Computed values

Q: What does HSE give for Cᵢ in monoclinic hafnium oxide (P2₁/c) (net spin 1 μB at charge -1 and 0 μB at charge -2, in a metastable form at charge -1) (remark: one charge is never the lowest (negative U); such energies were too low in their lab check)?
A: The vertical emission energy if radiative (electron capture at charge -1) is 1.16 eV and the vertical photoionization energy (electron release from charge -2) is 3.46 eV.

Q: What does HISS give for Ga on Si's site next to Pt on Si's site in diamond cubic Si (Fd-3m) (net spin 0 μB at charge +1 and 1 μB at charge 0) (remark: such values missed their lab check)?
A: The vertical emission energy if radiative (electron capture at charge +1) is 0.73 eV, the vertical photoionization energy (electron release from charge 0) is 1.06 eV, the vertical emission energy if radiative (hole capture at charge 0) is 0.36 eV and the vertical photoionization energy (hole release from charge +1) is 0.69 eV.

Task: estimate the DD-r²SCAN result for Os on Si's site in beta-Si3N4 (P63/m) (net spin 2 μB at charge -4 and 1 μB at charge -5, in a metastable form at charge -4) (remark: one charge is never the lowest (negative U); an unsure charge correction; such values missed their lab check).
Answer: vertical emission energy if radiative (electron capture at charge -4) 1.38 eV, vertical photoionization energy (electron release from charge -5) 2.89 eV, vertical emission energy if radiative (hole capture at charge -5) 4.06 eV and vertical photoionization energy (hole release from charge -4) 5.58 eV